Simulation summary

Calculations on cesium palladium selenide (Cs2PdSe2) (Pbam) with r2SCAN+D3(BJ) yield a formation energy per atom of -1.0 eV atom⁻¹. With PBEsol+D3(BJ), we obtain for GaAl2In2BP6 (Cm) (remark: doubtful: it includes the strain energy of another functional's geometry) a formation energy per atom of -0.2 eV atom⁻¹. With TPSS, we obtain for GeSb2SeTe3 (Pm) (remark: doubtful: it includes the strain energy of another functional's geometry) a formation energy per atom of -0.1 eV atom⁻¹. With BLYP, we obtain for Zn2AlIn2MnS8 (C2/m) (remark: doubtful: it includes the strain energy of another functional's geometry) a formation energy per atom of -0.7 eV atom⁻¹. Calculations on Y2FeAl2Ga4 intermetallic (I4/mmm) with MACE-MPA-0 (machine-learned potential) yield a formation energy per atom of -0.5 eV atom⁻¹. Calculations on zirconium palladium germanide (ZrPdGe) (Pnma) with optB88-vdW (remark: doubtful: it includes the strain energy of another functional's geometry) yield a formation energy per atom of -0.9 eV atom⁻¹. With SevenNet-0 (machine-learned potential), we obtain for Ti3WRu4 intermetallic (R-3m) a formation energy per atom of -0.6 eV atom⁻¹. With LDA, we obtain for AgPdAu2Sn16 intermetallic (P2) (remark: doubtful: it includes the strain energy of another functional's geometry) a formation energy per atom of -0.1 eV atom⁻¹. With mBEEF, we obtain for Ru2PtCuAl2 intermetallic (Cmmm) (remark: doubtful: it includes the strain energy of another functional's geometry) a formation energy per atom of -0.6 eV atom⁻¹. Calculations on titanium vanadium carbide (TiV2C2) (R-3m) with r2SCAN yield a formation energy per atom of -0.8 eV atom⁻¹. Calculations on zinc nickel selenide (Zn5NiSe8) (F-43m) with WC (remark: doubtful: it includes the strain energy of another functional's geometry) yield a formation energy per atom of -0.2 eV atom⁻¹. Calculations on hafnium copper silicide (HfCu2Si2) (I4/mmm) with PBEsol yield a formation energy per atom of -0.4 eV atom⁻¹. Calculations on TaRh (P2/m) with TM (remark: doubtful: it includes the strain energy of another functional's geometry) yield a formation energy per atom of -0.4 eV atom⁻¹. With r2SCAN, we obtain for mercury zinc telluride (Hg2Zn3Te5) (Cm) a formation energy per atom of -0.4 eV atom⁻¹. With r2SCAN, we obtain for SrLa4Pt4 (I4/m) a formation energy per atom of -1.1 eV atom⁻¹. With r2SCAN, we obtain for Mg2Cd3Se2Te3 (I-4m2) a formation energy per atom of -0.8 eV atom⁻¹. With r2SCAN+D3(BJ)+SOC, we obtain for Ca3La4 intermetallic (I4/mmm) (remark: doubtful: it includes the strain energy of another functional's geometry) a formation energy per atom of 0.0 eV atom⁻¹. With LDA, we obtain for cesium rubidium manganese bromide (CsRbMn2Br6) (P-6m2) (remark: not the ground state; doubtful: it includes the strain energy of another functional's geometry) a formation energy per atom of -1.3 eV atom⁻¹. With r2SCAN-L, we obtain for Zr2TiS4Se2 (Cm) (remark: doubtful: it includes the strain energy of another functional's geometry) a formation energy per atom of -1.6 eV atom⁻¹. Calculations on Tl2HgSiTe4 (I-42m) with HSE06 (remark: doubtful: it includes the strain energy of another functional's geometry) yield a formation energy per atom of -0.3 eV atom⁻¹. Calculations on Fe4Co3Ni9 intermetallic (P-4m2) with PBEsol yield a formation energy per atom of -0.1 eV atom⁻¹. With PBEsol, we obtain for Co4ZnGa3 intermetallic (P4/mmm) a formation energy per atom of -0.3 eV atom⁻¹. Calculations on Ag3Cd2HgP3S12 (C2) with r2SCAN yield a formation energy per atom of -0.4 eV atom⁻¹. Calculations on sodium cerium selenide (NaCeSe2) (R-3m) with PBEsol yield a formation energy per atom of -1.6 eV atom⁻¹. With HSE06, we obtain for Li2MgZrS4 (P2/m) (remark: doubtful: it includes the strain energy of another functional's geometry) a formation energy per atom of -1.6 eV atom⁻¹. With PBEsol, we obtain for Al12Co2Ni intermetallic (C2/m) a formation energy per atom of -0.2 eV atom⁻¹. With HSE06, we obtain for manganese hafnium zirconium sulfide (Mn2HfZr2S8) (C2/m) a formation energy per atom of -1.5 eV atom⁻¹. Calculations on cesium lithium cadmium oxide (CsLiCdO2) (C2/m) with PBEsol yield a formation energy per atom of -1.4 eV atom⁻¹. With HSE06, we obtain for Sr2Ag3ZnAl4 intermetallic (P-4m2) a formation energy per atom of -0.2 eV atom⁻¹. Calculations on MgAg2SiTe4 (I-42m) with PBEsol yield a formation energy per atom of -0.2 eV atom⁻¹. Calculations on WPt2Ni2 (C2/m) with r2SCAN+rVV10 (remark: doubtful: it includes the strain energy of another functional's geometry) yield a formation energy per atom of -0.2 eV atom⁻¹. Calculations on InAl2GaAs2Sb2 (Cm) with N12 yield a formation energy per atom of -0.1 eV atom⁻¹.